[HSE06-D3(BJ)//r2SCAN+rVV10] Ge(111), with one H on each top Ge atom, etch step (*Ge)SiH(OH)2 + H2O(g) → *GeH + SiH(OH)3(g) (H2O breaking the last Si-Ge back bond), 1.25 nm² cell (remark: not checked against measurements): ΔE_ads prior to reaction (< 0 when bound) = -0.40 eV, E(separated products) − E(separated reactants) = -0.54 eV, ΔE (separated reactants → adsorbed products) = -0.84 eV, energy required to desorb the volatile reaction product = 0.30 eV
[DFT (r2SCAN)] Cd-substituted GaAlAs2 (P-4m2, 3.12% of Al atoms replaced, dopant density 3.4×10²⁰ cm⁻³), ordered alloy phase, periodic dopants in the neutral charge state, undoped r2SCAN lattice vectors, spin-orbit effects omitted (remark: not checked against measurements): valence-band shift ΔEv relative to the undoped crystal, aligned at the host cores = 0.096 eV, Bloch character retained by the valence band edge = 83 %, VBM weight on Cd = 3.6 %, CBM shift upon doping, with host-core alignment = 0.019 eV, Bloch spectral weight of the CB edge = 99 %, Cd character at the bottom of the conduction band = 0.1 %
[r2SCAN with half a core hole] amorphous Ga-Zn mixed oxide with a molar Ga-to-Zn ratio of 5:1, O atom (neighbours Ga at 1.84 Å (which has 4 O), Ga at 1.87 Å (4 O), Ga at 1.88 Å (5 O); 1.93 Å from the defect) at an O vacancy (charge +2; the missing O was bonded to 3 Ga; nearest metals Ga at 2.0 Å, Ga at 2.1 Å, Ga at 2.7 Å, Ga at 2.9 Å and Ga at 3.3 Å), broadening width 1 eV, energies corrected to reproduce the experimental peak in ZnO (remark: such values missed their lab check; a learned potential made the glass; includes a lasting rearrangement of the glass): leading-edge position of the O K-edge XAS at σ_abs = 0.25 Mb = 533.30 eV, normalized first moment of the O K-edge XAS spectrum over 528–548 eV = 539.47 eV, location of the 1st of 2 maxima in the O K-edge absorption cross-section = 537.6 eV, photon energy of O K-edge absorption peak 2 of 2 = 539.3 eV
[r2SCAN+rVV10 on rev-vdW-DF2 geometries] adsorbate-free NiAl(110), ordered monolayer of the alcohol C8H18O (R-OH → RO* + ½ H2, R = octyl) (remark: not checked against measurements; a small difference, which magnifies errors): incremental reaction energy per added molecule (3.46 → 4.33 nm⁻², negative if exothermic) = -1.9 eV
[binary-encounter-Bethe (BEB) theory on G0W0 levels//ωB97X-D3(BJ)] gaseous Hf(NMe2)2(OH)2, name: bis(dimethylamido)dihydroxohafnium (remark: not checked against measurements): k_ion (Maxwellian electrons, kBT = 2 eV) = 9.8e-16 m³/s, k_ion (Maxwellian electrons, kBT = 3 eV) = 6.6e-15 m³/s, k_ion (Maxwellian electrons, kBT = 5 eV) = 3.8e-14 m³/s, k_ion (Maxwellian electrons, kBT = 10 eV) = 1.9e-13 m³/s
[PBEsol on r2SCAN+rVV10 geometries] rock-salt MgO with 8 Be for Mg in 16 formula units, lowest arrangement found, stress-free, space group I41/a, pseudocubic axes a ≤ b ≤ c (remark: not checked against measurements; the rock-salt cell is probably only metastable; the rock-salt cell is far from its ideal form): average Born effective charge of O along the a axis = -1.84 e, mean oxygen dynamical effective charge along the b axis = -1.87 e, mean cc component of the Born effective charge tensor of O = -1.87 e
[hybrid DFT (HSE06)] hexagonal lanthanum sesquioxide [P-3m1, no. 164], H(i)-Va(O), charge -3, spin 1, on the O site with 4 La at a mean 2.39 Å, about C3v symmetry, nucleus: La with 7 O at 2.34 to 2.76 Å, 4.02 Å from the atom with the most spin, mean of 6 alike (remark: hardly checked against measurements for such a metal; not fully relaxed; the orbital term is left out, and may be large; the isotropic part lacks core polarization): ¹³⁹La Fermi contact hyperfine coupling = 2.90 MHz, axial component T of the ¹³⁹La A-tensor (A∥ = a_iso + 2T) = 0.12 MHz
[HSE06 on r2SCAN geometries] amorphous indium gallium zinc oxide with an atomic ratio of In:Ga:Zn = 4:1:1, O atom (bonded to 3 In and 1 Ga; 2.82 Å from the defect) at an O vacancy with one H 3.2 Å away (charge -1; as H on metal; the missing O was bonded to 2 In, 1 Ga and 1 Zn; the metals nearest to the vacant site are Ga at 1.5 Å, In at 1.9 Å, In at 2.1 Å, Ga at 3.7 Å and In at 3.8 Å) (remark: such values missed their lab check; a learned potential made the glass; it may ionize in a larger cell; metals trap two of the electrons, and in HSE06 such forms are almost never as stable as charge +1; includes a lasting rearrangement of the glass): ¹⁷O NMR quadrupolar coupling parameter C_Q = -2.49 MHz